Simulation summary

Compound, Case, Method, Remark, e²Qq/h of ¹¹⁵In [MHz], net unpaired spin inside the atomic Voronoi polyhedron [electrons]
bixbyite indium oxide, "complex of H at an interstitial site and C incorporated on the O sublattice, charge 0, spin 1/2, about C1 symmetry, nucleus: In with 5 O at 2.12 to 2.22 Å, 1 H at 2.21 Å and 1 C at 2.48 Å, 2.48 Å from the atom with the most spin", r2SCAN on HSE06 geometries, this charge is never the stable one, 190, 0.026